Cs2LiLaI6 in I4/m; r²SCAN+rVV10; magnetic moment per atom: 0.00 μB per atom
IrPt2B3 in P-3m1; r2SCAN meta-GGA; ρ_calc: 15.05 g/cc; formation energy with respect to competing phases: 52 meV per atom; cohesive energy per atom: 6.35 eV atom⁻¹; density of states at the Fermi level: 0.28 per eV per atom
MgAs2P2 in P21/c; r2SCAN meta-GGA; magnetic moment per atom: 0.00 μB per atom
Rb2MgCdSb2 in P-6m2; r²SCAN+rVV10; magnetic moment per atom: 0.00 μB per atom
Hg2(BF4)F in Imm2; HSE06 with spin-orbit coupling; single-axis share of the spin texture at the conduction band minimum in HSE06: 99 %; CBM spin splitting (HSE06): 2 meV; energy gap E_g from the HSE06 hybrid functional with spin–orbit interaction: 4.00 eV; spin splitting at the top of the valence band with the HSE06 hybrid functional: 2 meV; Rashba parameter at the conduction band minimum (HSE06): 0.17 eV Å; overall proportion of CBM spin polarization along one axis from HSE06: 99 %
Ca5Mg2F12 in P-1; r2SCAN meta-GGA; ΔE_f: -3.83 eV atom⁻¹
rock-salt LaS in Fm-3m; PBEsol, quasi-harmonic to first order; direction-averaged linear CTE at 300 K from PBEsol: 9.2 10⁻⁶/K; average linear thermal expansion coefficient from 300 to 1000 K calculated with PBEsol: 9.9 10⁻⁶/K; thermodynamic Gruneisen parameter γ_th from PBEsol at T = 300 K: 1.52; PBEsol temperature derivative of pressure at constant volume at 300 K: 2.43 MPa/K; vs measured: linear thermal expansion coefficient = 11.6 10⁻⁶/K (300 K)
CsTl2VO4 in I-42m; HSE06 hybrid DFT; calculated direct gap E_g^dir: 1.80 eV
CdI2-type TiTe2; r2SCAN meta-GGA; ΔE_f: -0.83 eV atom⁻¹; vs measured: formation enthalpy = -50.9 kcal/mol
Ba2NbO2F5 in Cc; G0W0 from r²SCAN; lowest direct QP gap from one-shot GW starting from r2SCAN: 6.49 eV; G₀W₀/r²SCAN gap difference E_g(direct) − E_g(fundamental): 0.05 eV
beta-Cu3Sb; r2SCAN meta-GGA; root-mean-square Fermi speed ⟨v_F²⟩^(1/2): 7.22 10⁵ m/s
Cs2Ge2S5 in C2/c; HSE06 hybrid DFT; calculated band-gap energy: 3.67 eV
Tl2TiF6 in P-3m1; r2SCAN meta-GGA; magnetic moment per atom: 0.00 μB per atom
Y2Rh3Si in R-3m; r2SCAN meta-GGA; ΔE_f: -1.00 eV atom⁻¹
spinel MgRh2O4 in Fd-3m, temperature: 300, grain: 20; r2SCAN meta-GGA; maximum directional lattice thermal conductivity at 300 K from the Boltzmann transport equation with r2SCAN: 55.96 W m⁻¹ K⁻¹; average lattice thermal conductivity κ_L at 300 K without isotope scattering (Boltzmann transport equation, r2SCAN): 56.25 W m⁻¹ K⁻¹; four-phonon scattering fraction for heat-carrying modes at 300 K from the Boltzmann transport equation with r2SCAN: 3 %; Λ at κ_cum/κ_L = 0.5 (r2SCAN phonon BTE, 300 K): 205.1 nm
cubic double perovskite Ba2MgWO6; HSE06 hybrid DFT; calculated band-gap energy: 4.34 eV